Simulation summary

1. Cu3Ge in Pm-3m: rSCAN density of states N(E) averaged over approximately E_F ± 0.2 eV 0.301 states/eV per atom, average band velocity magnitude at E_F 10.26 10⁵ m/s
2. La2YO3 in P-3m1, +1.2% biaxial strain in the (0001) plane: DFT (r2SCAN) density of states N(E) averaged over approximately E_F ± 0.2 eV 0.443 states/eV per atom, elastic strain energy 2.288 meV atom⁻¹, mean in-plane stress σ_∥ (positive = tensile) 2.016 GPa
3. VZr3C2N2 in P-6m2: rev-vdW-DF2 density of states N(E) averaged over approximately E_F ± 0.2 eV 0.381 states/eV per atom
4. CuCaC2 in Amm2: hybrid DFT (HSE06) density of states N(E) averaged over approximately E_F ± 0.2 eV 0.226 states/eV per atom, average band velocity magnitude at E_F 5.840 10⁵ m/s
5. Mo2Ru3Ni in P-6m2: DFT-LDA density of states N(E) averaged over approximately E_F ± 0.2 eV 1.178 states/eV per atom, largest local spin magnetic moment μ_spin 0.000 μ_B
6. Ni2LiSi in Fm-3m: r²SCAN+rVV10 density of states N(E) averaged over approximately E_F ± 0.2 eV 0.562 states/eV per atom, average band velocity magnitude at E_F 5.214 10⁵ m/s
7. SnAlAg2 in P4/mmm: DFT (r2SCAN) density of states N(E) averaged over approximately E_F ± 0.2 eV 0.295 states/eV per atom, directionally averaged bare plasma frequency 8.530 eV, unscreened plasma energy in the basal plane 8.778 eV, unscreened plasma frequency along c 8.012 eV, directionally averaged resistivity–mean free path product 9.261 10⁻¹⁶ Ω m², ρ_0λ within the basal plane 8.612 10⁻¹⁶ Ω m²
8. NiYSi in P-6m2, fixed YAuSi cell: OFR2 density of states N(E) averaged over approximately E_F ± 0.2 eV 0.843 states/eV per atom, average band velocity magnitude at E_F 4.028 10⁵ m/s, largest local spin magnetic moment μ_spin 0.001 μ_B
9. Bi2Pt2Pd in R-3m, +1% equibiaxial strain in (0001): DFT (r2SCAN) density of states N(E) averaged over approximately E_F ± 0.2 eV 0.407 states/eV per atom, elastic strain energy 2.195 meV atom⁻¹, mean in-plane stress σ_∥ (positive = tensile) 1.599 GPa
10. SrNiPtZn2 in Cmcm: hybrid DFT (HSE06) (remark: doubtful) density of states N(E) averaged over approximately E_F ± 0.2 eV 0.233 states/eV per atom
11. VTi2C3 in Immm: DFT (PBEsol) density of states N(E) averaged over approximately E_F ± 0.2 eV 0.331 states/eV per atom, G_H 210.1 GPa, Young's modulus E in the Hill approximation 506.8 GPa, directionally averaged bare plasma frequency 4.615 eV, directionally averaged resistivity–mean free path product 11.49 10⁻¹⁶ Ω m², ν (Hill average) 0.206
12. Ga5CuY in P4/mmm: mBEEF density of states N(E) averaged over approximately E_F ± 0.2 eV 0.368 states/eV per atom
13. MoTa3Si2 in Fmm2: DFT-LDA density of states N(E) averaged over approximately E_F ± 0.2 eV 0.801 states/eV per atom
14. InB3As2SbP in Pm: r²SCAN+rVV10 density of states N(E) averaged over approximately E_F ± 0.2 eV 0.210 states/eV per atom
15. Al2Mo3W3 in P-4m2: DFT (PBEsol) density of states N(E) averaged over approximately E_F ± 0.2 eV 0.871 states/eV per atom, G_H 72.84 GPa, Young's modulus E in the Hill approximation 198.9 GPa, C11 402.3 GPa, C12 118.5 GPa, C13 222.7 GPa
16. Pd5CdAs in P4/mmm: hybrid DFT (HSE06) density of states N(E) averaged over approximately E_F ± 0.2 eV 0.244 states/eV per atom
17. BaAsF in Cmcm, -1% biaxial strain in the (001) plane: DFT-LDA (remark: doubtful) density of states N(E) averaged over approximately E_F ± 0.2 eV 0.166 states/eV per atom
18. CrIr5 in P-62m: PBEsol+SOC density of states N(E) averaged over approximately E_F ± 0.2 eV 0.853 states/eV per atom
19. IrRhIn2 in Pmmm: DFT (r2SCAN) density of states N(E) averaged over approximately E_F ± 0.2 eV 0.300 states/eV per atom, average band velocity magnitude at E_F 6.807 10⁵ m/s, directionally averaged bare plasma frequency 5.331 eV, directionally averaged resistivity–mean free path product 14.47 10⁻¹⁶ Ω m²
20. GaInSb2 in R3m: r²SCAN+SOC density of states N(E) averaged over approximately E_F ± 0.2 eV 0.019 states/eV per atom
21. L12 Rh3Ta, -3.6% uniaxial deformation along [110]: DFT (r2SCAN) density of states N(E) averaged over approximately E_F ± 0.2 eV 0.487 states/eV per atom, average band velocity magnitude at E_F 5.632 10⁵ m/s, elastic strain energy 29.19 meV atom⁻¹, σ_uniaxial (tensile > 0) -18.83 GPa
22. Sn4Au3 in C2/m: mTASK density of states N(E) averaged over approximately E_F ± 0.2 eV 0.319 states/eV per atom
23. Ru2Mn2YLaP4 in C222: HSE03 density of states N(E) averaged over approximately E_F ± 0.2 eV 0.361 states/eV per atom
24. Hf2Ge in I4/mcm, +1.5% uniaxial strain along [100]: hybrid DFT (HSE06) (remark: doubtful) density of states N(E) averaged over approximately E_F ± 0.2 eV 0.334 states/eV per atom
25. YAu2Mg2 in I4/mmm: DFT-LDA density of states N(E) averaged over approximately E_F ± 0.2 eV 0.505 states/eV per atom
26. Ru2AgNi in P4mm: MS1 density of states N(E) averaged over approximately E_F ± 0.2 eV 1.084 states/eV per atom, average band velocity magnitude at E_F 3.518 10⁵ m/s
27. V2MoB6 in P6/mmm: WC density of states N(E) averaged over approximately E_F ± 0.2 eV 0.419 states/eV per atom
28. rhombohedral perovskite CuLaO3, -2.4% uniaxial deformation along [0001]: DFT (r2SCAN) density of states N(E) averaged over approximately E_F ± 0.2 eV 0.253 states/eV per atom, elastic strain energy 4.685 meV atom⁻¹, σ_uniaxial (tensile > 0) -5.462 GPa
29. RuNb3 in Fm-3m: WC density of states N(E) averaged over approximately E_F ± 0.2 eV 0.571 states/eV per atom, average band velocity magnitude at E_F 5.348 10⁵ m/s
30. Ag2LaSrSb2 in P-3m1: OFR2 density of states N(E) averaged over approximately E_F ± 0.2 eV 0.365 states/eV per atom
31. TaAu in P4/nmm: MS-PBEl density of states N(E) averaged over approximately E_F ± 0.2 eV 0.939 states/eV per atom, average band velocity magnitude at E_F 3.041 10⁵ m/s
32. HfZrNbTe6 in P3m1: r²SCAN+rVV10 density of states N(E) averaged over approximately E_F ± 0.2 eV 0.426 states/eV per atom